Calculated properties

1. tetragonal Fe3Pt12Cu in P4/mmm: DFT-PBEsol (remark: not the ground state) lowest optical phonon at the zone centre (negative if imaginary) 49.44 cm⁻¹
2. monoclinic C4H3Cl2NS in P21/c: r2SCAN+D3(BJ) lowest optical phonon at the zone centre (negative if imaginary) 17.83 cm⁻¹
3. monoclinic Rb2SrZn2S4 in C2/m: SevenNet-0 (machine-learned potential) lowest optical phonon at the zone centre (negative if imaginary) 44.37 cm⁻¹
4. Al3CoNi in P3m1: DFT-PBEsol lowest optical phonon at the zone centre (negative if imaginary) 210.5 cm⁻¹
5. triclinic C18H10F3NO6S4 in P-1, under an applied pressure of 1 GPa: r2SCAN+D3(BJ) (remark: doubtful: the cell isn't fully relaxed) lowest optical phonon at the zone centre (negative if imaginary) 17.81 cm⁻¹
6. orthorhombic CoCuAl in Imma: MACE-MPA-0 (machine-learned potential) lowest optical phonon at the zone centre (negative if imaginary) -69.08 cm⁻¹
7. rhombohedral MoFeCo4Al2 in R-3m: MACE-MPA-0 (machine-learned potential) lowest optical phonon at the zone centre (negative if imaginary) 116.1 cm⁻¹
8. trigonal Ti2Ni12Si7 in P-3: MACE-MPA-0 (machine-learned potential) lowest optical phonon at the zone centre (negative if imaginary) -102.6 cm⁻¹
9. monoclinic Lu2TaNbN4O2 in Pm: MACE-MPA-0 (machine-learned potential) lowest optical phonon at the zone centre (negative if imaginary) 59.55 cm⁻¹
10. monoclinic C2H6Zn in P21/c, under an applied pressure of 8 GPa: DFT (LDA) lowest optical phonon at the zone centre (negative if imaginary) 72.27 cm⁻¹
11. rhombohedral Cd2Zn3S3Te2 in R3m: MACE-MPA-0 (machine-learned potential) lowest optical phonon at the zone centre (negative if imaginary) 26.72 cm⁻¹
12. Lu in P63/mmc, +0.75% uniaxial strain along [11-20]: vdW-DF2 lowest optical phonon at the zone centre (negative if imaginary) 68.15 cm⁻¹
13. cubic Si3As4 in P-43m: DFT-PBEsol lowest optical phonon at the zone centre (negative if imaginary) 89.25 cm⁻¹
14. orthorhombic Sc2AlSi2 in Immm: DFT-HSE06 lowest optical phonon at the zone centre (negative if imaginary) 166.5 cm⁻¹
15. PCl5 in P21/c: rVV10 lowest optical phonon at the zone centre (negative if imaginary) 13.39 cm⁻¹
16. tetragonal Sn5SSe4 in I4/m: PET-OMat-S (machine-learned potential) lowest optical phonon at the zone centre (negative if imaginary) -73.94 cm⁻¹